{"compound": "crystalline Pd3Mo on an amorphous Al2O3 substrate", "method": "r2SCAN", "remark": "a learned potential made the glass", "work function of the parted electrode [eV]": 4.736, "unrelaxed work of separation [J/m²]": 1.478}
{"compound": "crystalline Hf3WC4 on an amorphous ZrO2 substrate, with 7 O/nm² at the interface", "method": "r2SCAN", "remark": "a learned potential made the glass", "work function of the parted electrode [eV]": 5.186}